When a surface In atom (bonded to 3 As, and to N of the adsorbate; 0.4 Å below the adsorbate-free surface's top heavy atom) beside intact adsorbed SiMe2(NMe2)2 on clean In0.5Ga0.5As(110) surface (adsorbate coverage of 0.69 per nm²) is calculated with r2SCAN+rVV10 (remark: the alloy is an ordered stand-in), the shortest bond length In-As is 2.62 Å, the longest bond length In-As is 2.67 Å and the bond length In-N (to the adsorbate) is 2.39 Å.